DFT results

orthorhombic V3Mo13 (space group Amm2) / PBEsol (remark: without LO-TO splitting) / highest Γ-point phonon frequency: 289 cm-1
orthorhombic Au2HgSiS2Se2 (space group Fmm2) / LDA / min. optical phonon freq. at Γ (imag. as negative): -27.98 cm-1